FeCu3S4 (I-42m)
functional: PBE
magnetic moment per atom: 0.37 μB/atom

yttrium chromate(V) (I41/amd)
functional: r2SCAN
magnetic moment per atom: 0.17 μB/atom

sodium tetrathiotantalate (P-43n)
functional: r2SCAN+rVV10
magnetic moment per atom: 0.00 μB/atom

GdOF (P-62m)
functional: r2SCAN
remark: the magnetic order is undecided
magnetic moment per atom: 0.00 μB/atom

VCoO4 (I4/mmm)
functional: r2SCAN+U
magnetic moment per atom: 0.00 μB/atom

niobium dioxide fluoride (P3121)
functional: r2SCAN
magnetic moment per atom: 0.00 μB/atom

MoVO4F2 (P21/m)
functional: r2SCAN+rVV10
remark: the magnetic order is undecided
magnetic moment per atom: 0.00 μB/atom

ZnPt2Fe (I4/mmm)
functional: r2SCAN
magnetic moment per atom: 0.99 μB/atom